compound & space group & system & experiment & functional & computed band gap [eV] \\
\hline
Nb$_6$CP$_2$ (110) surface & C2/m & slab thickness = 12.7 Å & - & HSEsol & 0.0 \\
Ti2CoIn & C2/m & - & - & HSEsol & 0.0 \\
NaLi$_3$O$_4$ & Cm & - & - & TASK & 3.4 \\
CaMgAl (10-10) surface & P-62m & slab thickness = 20.3 Å & - & HSE06 & 0.0 \\
PdAg$_4$Sn & - & (100)-oriented film, thickness t ≈ 9 Å (ordered-cell indices), Ni substitution at the outermost Ag sites & - & PBEsol & 0.0 \\
RuCoCu & P-3m1 & - & - & PBEsol+DMFT & 0.0 \\
TlCdCrCl$_6$ & P312 & - & - & optB88-vdW & 1.7 \\
TaNi2Te2 & Pnma & sheet, 2 layers & - & HSE06+D3(BJ) & 0.0 \\
LiZr$_2$N$_3$ & P-3m1 & - & - & GW (G0W0@PBEsol) & 2.5 \\
In2PSb & Ima2 & (010) surface, 11.0 Å film & - & HSE06 & 1.1 \\
cubic boron arsenide & - & - & band gap 1.82 eV (zincblende) & GFN1-xTB (tight binding) & 1.2 \\
CuBi$_3$O$_6$ (110) surface & P2/m & slab thickness = 6.3 Å & - & HSEsol & 1.9 \\